{"compound": "V2AlC (vanadium aluminum carbide)", "space_group": "P6_3/mmc, No. 194", "system": "chlorine interstitial, lowest-energy site, Cl coordinated by 3 Al and 2 V, Cl from HCl with H2 as by-product", "method": "r2SCAN+rVV10 on rescaled r2SCAN geometries", "remark": "not checked against measurements", "solution energy (without zero-point energy) [eV]": 4.05, "solution energy (with zero-point energy from r2SCAN) [eV]": 4.06}
{"compound": "TaN", "space_group": "P-62m", "system": "Os on Ta's site, the lowest of the inequivalent sites", "method": "PBEsol on r2SCAN geometries", "remark": "not checked against measurements; may not be converged with the cell's size", "solution energy (against bulk Os and bulk Ta) [eV]": 4.05}
{"compound": "an extra Rh atom in amorphous SiOₓ with x = 1.75", "system": "charge -1, Fermi level at mid-gap, mean over cells' lowest sites", "method": "DFT (r2SCAN)", "remark": "not checked against measurements; the glass is a bond-switching model", "solution energy (against bulk Rh) [eV]": 2.66, "solution energy (against a free Rh atom) [eV]": -2.75}
{"compound": "MoP (molybdenum phosphide)", "space_group": "P-6m2, No. 187", "system": "tungsten incorporated on the molybdenum sublattice, chemical potentials bounded by the elemental phases or spontaneous vacancy formation, competing compounds not considered", "method": "optB86b-vdW on r2SCAN geometries", "remark": "not checked against measurements", "solution energy (Mo-rich, W from bulk W) [eV]": 0.50, "solution energy (P-rich, W from bulk W) [eV]": -0.88}
{"compound": "IrO2 (iridium oxide)", "space_group": "P4_2/mnm, No. 136", "system": "gold incorporated on the oxygen sublattice", "method": "RPBE on r2SCAN geometries", "remark": "not checked against measurements", "solution energy (against bulk Au and O2) [eV]": 6.38}
{"compound": "amorphous Zr2Al2O7", "system": "one Kr atom, at one cell's lowest site, centred 1.96 Å from the nearest atom of the undisturbed glass, closest contact Kr to O 2.68 Å", "method": "PBE0-D3(BJ) on r2SCAN+rVV10 geometries", "remark": "not checked against measurements; a learned potential made the glass; bonds of the glass change", "solution energy (from the free gas, negative if bound) [eV]": 1.76}
{"compound": "NiSi2 (nickel disilicide)", "space_group": "Fm-3m, No. 225", "system": "V_Si–C complex, C next to 4 Si, one Ni atom moved from its own site to a site of Si, including the vacancy's formation, C taken from diamond, removed Si referred to the pure element", "method": "RPBE on rescaled r2SCAN geometries", "remark": "not checked against measurements", "solution energy (without zero-point energy) [eV]": 2.97}
{"compound": "Ti5Si3 (pentatitanium trisilicide)", "space_group": "P6_3/mcm, No. 193", "system": "helium interstitial, lowest-energy site, He coordinated by 3 Ti, relative to He gas", "method": "PBEsol on rescaled r2SCAN geometries", "remark": "not checked against measurements", "solution energy (without zero-point energy) [eV]": 2.08, "solution energy (with zero-point energy from r2SCAN) [eV]": 2.16}
{"compound": "WN (tungsten mononitride)", "space_group": "Pm-3m, No. 221", "system": "sodium interstitial", "method": "RPBE on r2SCAN geometries", "remark": "not checked against measurements", "solution energy (against bulk Na) [eV]": 1.23}
{"compound": "Mo_i in amorphous Sc2O3", "system": "q = +6, midgap Fermi level, mean over the most stable site in each supercell", "method": "DFT (r2SCAN)", "remark": "not checked against measurements; a learned potential made the glass", "solution energy (against bulk Mo) [eV]": 0.59, "solution energy (against a free Mo atom) [eV]": -5.02}
{"compound": "ZrC (zirconium carbide)", "space_group": "Fm-3m, No. 225", "system": "silicon incorporated on the zirconium sublattice, chemical potentials bounded by the elemental phases or spontaneous vacancy formation, competing compounds not considered", "method": "RPBE on r2SCAN geometries", "remark": "not checked against measurements", "solution energy (Zr-rich, Si from bulk Si) [eV]": 4.43, "solution energy (C-rich, Si from bulk Si) [eV]": 3.55}
{"compound": "Al3 Ni2", "space_group": "P-3m1, No. 164", "system": "silver incorporated on the aluminum sublattice, most stable of the symmetry-inequivalent sites", "method": "optB86b-vdW on r2SCAN geometries", "remark": "not checked against measurements", "solution energy (against bulk Ag and bulk Al) [eV]": 1.62}